NiAlSb in F-43m, #216
functional: HSE06
energy of formation: -0.4 eV/atom

MgCd3Se2Te2 in Amm2
functional: LDA
energy of formation: -0.6 eV/atom

RuIrAu2 in I-4m2, #119
functional: HSE06
energy of formation: 0.5 eV/atom

Sc2MoC2 in C2/c, #15
functional: r2SCAN
energy of formation: -0.6 eV/atom

Mn6InGaC2 in Fm-3m, #225
functional: r2SCAN
energy of formation: -0.2 eV/atom

Cs2Mg2Si2O7 in P-31m, #162
functional: LAK
remark: doubtful: it includes the strain energy of another functional's geometry
energy of formation: -2.6 eV/atom

TiNiSi in P6_3mc, #186
functional: LDA
energy of formation: -0.9 eV/atom

In3AlPSb3 in R3m, #160
functional: PBEsol
energy of formation: -0.1 eV/atom

Ba2Sr2Cu in P4/mmm
functional: HSE06
remark: doubtful: it includes the strain energy of another functional's geometry
energy of formation: 0.0 eV/atom

RbSrRhF6 in P312, #149
functional: AM05
energy of formation: -2.6 eV/atom

In3As2S in P-3m1
functional: SevenNet-l3i5 (machine-learned potential)
energy of formation: -0.2 eV/atom

TiV2Cr in P4/mmm
functional: HSE06
energy of formation: 0.3 eV/atom

In2HfBr2I4 in C2/m, #12
functional: TM
energy of formation: -1.0 eV/atom

Ca3BeN2O in P4/mmm, #123
functional: r2SCAN
energy of formation: -1.7 eV/atom

ZrNb3S8 in P-3m1
functional: BEEF-vdW
energy of formation: -1.2 eV/atom

K2ZrO3 in Cmmm
functional: PBEsol
energy of formation: -2.4 eV/atom

HfW2C3 in P-3m1, #164
functional: HSE06
remark: doubtful: it includes the strain energy of another functional's geometry
energy of formation: -0.2 eV/atom

Nb3Pd in Pm-3n, #223
functional: mBEEF
energy of formation: -0.2 eV/atom

Mg5Pt3 in Cmmm, #65
functional: TM
remark: doubtful: it includes the strain energy of another functional's geometry
energy of formation: -0.6 eV/atom

NaSrP in R-3m, #166
functional: r2SCAN
energy of formation: -0.9 eV/atom

Al5N2PAs2 in R3m, #160
functional: r2SCAN
energy of formation: -0.6 eV/atom

Mg3InAlS6 in R3m, #160
functional: LDA
energy of formation: -1.1 eV/atom

HfZr2TiN2 in Pm, #6
functional: MS1
remark: doubtful: it includes the strain energy of another functional's geometry
energy of formation: -1.3 eV/atom

SbAlB2P4 in Pm, #6
functional: HSE06
remark: doubtful: it includes the strain energy of another functional's geometry
energy of formation: 0.1 eV/atom